First-principles data

Calculations on CuPtCsH6 [P312] with r2SCAN + SOC yield a r2SCAN+SOC band gap of 1.46 eV.